Computed values

| Crystal | Functional | Result |
|---|---|---|
| TiGa₃(112)/NaMgF₃(010) interface | r²SCAN+rVV10 | d_min (film–substrate) 2.10 angstrom; interface dipole Δ 0.83 eV |
| YPt₃(110)/AlAs(110) interface | r²SCAN+rVV10 | d_min (film–substrate) 2.39 angstrom; interface dipole Δ 0.12 eV |
| ZrN(100)/ScAlN₂(010) [wurtzite (10-10)] interface | r²SCAN+rVV10 | d_min (film–substrate) 2.36 angstrom; interface dipole Δ 0.38 eV |
| ZnGeAs₂(100)/Ga₂AsP(001) [zincblende (100)] interface, lattice match 3 | r²SCAN+rVV10 | closest approach of atoms across the junction 2.38 angstrom |
| LiTl(111)/K₃Bi(101̄0) interface | r²SCAN+rVV10 | d_min (film–substrate) 3.05 angstrom; interface dipole Δ 2.12 eV |
| BaAg₅(0001)/Ba₃MgNb₂O₉(0001) interface | r²SCAN+rVV10 | d_min (film–substrate) 2.60 angstrom; interface dipole Δ 1.71 eV |
| Au(111)/Cd₂GeAs₄(001) interface | r²SCAN+rVV10 | d_min (film–substrate) 2.49 angstrom; interface dipole Δ 0.57 eV |
| PdCoO₂(011̄2)/NbRuSb(110) interface | r²SCAN+rVV10 | d_min (film–substrate) 1.98 angstrom; interface dipole Δ 0.79 eV |
| Pm-3m HfIr3(100) on I-42m Ag2ZnSnS4(001) | r²SCAN+rVV10 | d_min (film–substrate) 2.35 angstrom; interface dipole Δ 0.65 eV |
| I41/amd Mo2N(101) on P63/mmc LiNbO2(0001) | r²SCAN+rVV10 | d_min (film–substrate) 2.29 angstrom; interface dipole Δ 2.79 eV |
| LaGa₂(101̄2)/monoclinic Ga₂O₃(100) interface | r²SCAN+rVV10 | d_min (film–substrate) 2.41 angstrom; interface dipole Δ -1.35 eV |
| Fe₃Al(110)/AlGaAs₂(100) [zincblende (110)] interface | r²SCAN+rVV10 | d_min (film–substrate) 2.37 angstrom; interface dipole Δ 0.65 eV |
| Pm-3m FeCo(110) on C2/m NbAs2(001) | r²SCAN+rVV10 | d_min (film–substrate) 2.40 angstrom; contact potential difference (CPD) 0.91 eV |
| BaMoO₄(001)/SrBi₂Ta₂O₉(100) interface | r²SCAN+rVV10 | d_min (film–substrate) 2.38 angstrom; interface dipole Δ -1.18 eV |
| Cr₃C₂(001)/Ba₄Sb₂O(101) interface | r²SCAN+rVV10 | d_min (film–substrate) 2.68 angstrom; interface dipole Δ 3.17 eV |
| P63/mmc C(0001) on Fm-3m RbF(100) | r²SCAN+rVV10 | d_min (film–substrate) 3.35 angstrom; interface dipole Δ 0.14 eV |